Calculated properties

the reaction Cu(dmap)2* → Cu(CH3N(CH3)CH2C(CH3)O)(dmap)* + H* on Al-terminated θ-CuAl2(001) precovered with 16.4 H per nm² (1.83 nm² cell, dmap: 1-dimethylamino-2-propoxide) was studied in optB88-vdW//rev-vdW-DF2 (remark: the same calculation in rev-vdW-DF2 missed its lab check on clean surfaces' barriers; the surface itself rearranges; a bond is so stretched that an adsorbate may be little more than its pieces; the layer rearranges into a higher form than its reference, and a lower one may exist; an adsorbed state may be short-lived; it may split as it lands; the saddle has no imaginary mode on a rigid slab; may include a further rebuilding of the surface), where its activation barrier from the adsorbed reactant equals 1.94 eV. An ordered monolayer of the silanetriol C12H28O3Si (O-H* + R-Si(OH)3 → O-Si(OH)2R* + H2O, R = dodecyl) on Si(111), with one OH on each top Si atom (3.13 × 10¹⁴ molecules/cm², 2 per cell) was studied in BEEF-vdW on rev-vdW-DF2 geometries (remark: not checked against measurements; the silanes aren't cross-linked), where its reaction energy per molecule (from the uncoated surface and the gas, negative if favourable) equals -1.27 eV. Within HSE06 on r²SCAN geometries, an O atom (bonded to 2 In and 1 Ga; 2.29 Å from the defect) at interstitial H (charge -1; as a hydroxyl; nearest metals Ga at 2.5 Å, Ga at 2.7 Å, In at 2.7 Å, In at 2.7 Å and Zn at 2.8 Å) in amorphous In-Ga-Zn oxide (In:Ga:Zn = 1:4:1) (remark: such values missed their lab check; a learned potential made the glass; metals trap two of the electrons, and in HSE06 such forms are almost never as stable as charge +1; includes a lasting rearrangement of the glass) is found to have a quadrupole coupling C_Q of ¹⁷O of 5.86 MHz. C-substituted GaAlAs2 (P-4m2, 6.25% of Ga atoms replaced, dopant density 6.8×10²⁰ cm⁻³) (non-SOC calculation, ordered alloy host at its undoped r2SCAN lattice constants, periodic neutral impurity array) was studied in LAK on r²SCAN geometries (remark: not checked against measurements), where its energy of the conduction valley at Γ relative to the band edge (undoped host) equals 0.143 eV and its energy of the conduction valley at 0.94 of the way from Γ to M relative to the band edge (undoped host) equals 0.248 eV. AlH(CH3)2 on Al/Cu-terminated η2-CuAl(001) (axis setting b < c < a) was studied in detailed balance with unit sticking on optB88-vdW//rev-vdW-DF2 (remark: the same calculation in rev-vdW-DF2 missed its lab check on binding energies), where its log10 of the desorption rate constant in s⁻¹ (200 °C) equals 0.3, its log10 of the desorption rate constant in s⁻¹ (300 °C) equals 3.4 and its log10 of the desorption rate constant in s⁻¹ (400 °C) equals 5.5. The tungsten interstitial (W_i) in m-hafnia (ground-state configuration in each charge state) was studied in DFT-HSE06 (remark: the supercell may bias an open shell's anisotropy; not checked against measurements), where its lowest principal value of the elastic dipole (positive if it expands the crystal) (charge +1, Fermi level at the valence band top) equals 13.5 eV, its middle principal value of the elastic dipole (positive if it expands the crystal) (charge +1, Fermi level at the valence band top) equals 17.0 eV and its highest principal value of the elastic dipole (positive if it expands the crystal) (charge +1, Fermi level at the valence band top) equals 26.9 eV. An O atom (bonded to C, and to Al of the surface; O-C 1.24 Å, O-surface Al 1.95 Å) of intact adsorbed dicobalt hexacarbonyl tert-butylacetylene on bare alpha-Al2O3 (0001) (adsorbed at a surface density of 0.73 × 10¹⁴ per cm²) was studied in PBEsol ΔSCF on r²SCAN+rVV10 geometries (remark: its lab check passed, but had no case like this; a bond of the surface opens; less sure, as electrons probably drifted into a level that the hole pulls down), where its core-level O 1s binding energy (from the vacuum level of the adsorbate-free surface, calibrated to one measured line) equals 537.78 eV and its core-level O 1s binding-energy shift (relative to the substrate's own line) equals 2.31 eV. Within TASK on r²SCAN geometries, bulk BAs (F-43m) in which C substitutes for 3.12% of the B (N_C = 1.1×10²¹ cm⁻³) (regularly spaced neutral dopants, constrained to the pristine r2SCAN cell, no SO coupling) (remark: the same calculation in HSE06 missed its lab check; its carriers are neither clearly free nor bound) is found to have a theoretical change in the band gap on doping (between the host-like band edges) of -0.072 eV. the reaction Co(acac)3* → Co(CH3C(O)CHC(CH2)O)(acac)2* + H* on Co/Si-terminated CoSi(100) precovered with 1.9 N(CH3)2 per nm² (1.56 nm² cell, acac: acetylacetonate) was studied in harmonic transition-state theory on RPBE//rev-vdW-DF2 (remark: may be too fast, as any rise to the separated fragments isn't counted; the reactant is unbound in this method, so this means little), where its log10 of the forward rate constant in s⁻¹ (200 °C) equals 10.7, its log10 of the forward rate constant in s⁻¹ (300 °C) equals 11.1 and its log10 of the forward rate constant in s⁻¹ (400 °C) equals 11.5. Within DFT-PBEsol, an AlInSe2Te monolayer of the α-In2Se3 structure type, stacked Se-Al-Te-In-Se upward from the bottom (AbBaC polar variant, separately relaxed lattice constant, reference polar form with tetrahedral metal at the bottom) (remark: not checked against measurements; rough, as the gap is nearly or fully closed; the gap closes away from the polar form, so it's sensitive to the k-mesh; the polar form is unstable) is found to have an energy relative to the polar form of -14.88 meV per 5-atom cell. Within RPBE-D3//r²SCAN+rVV10, CO2 on an initially clean (110) surface of GaAs (molecular adsorbate, areal density 0.74 nm⁻²) (remark: the same calculation in r2SCAN+rVV10 missed its lab check) is found to have an adsorption energy (negative if bound) of -0.21 eV. Within DLPNO-CCSD(T)/CBS//B3LYP-D4 plus ωB97M-V/SMD solvation, the reaction CH3C(O)OOH + Si(OH)3(Ge(SiH3)3) ⟶ CH3COOH + Si(OH)3(OGe(SiH3)3) (aqueous) (1 mol dm⁻³ in pure water, undissociated forms, no explicit solvent) (remark: checked against only a few measurements) is found to have a Gibbs energy of reaction at 25 °C of -446.7 kJ/mol.